DFT results

r2SCAN meta-GGA predicts that mercury substituting for bismuth in GeBi2Te4 (space group R-3m) (1 out of 8) (remark: doubtful: it includes the strain energy of another functional's geometry) has an energy of substitution of 0.91 eV.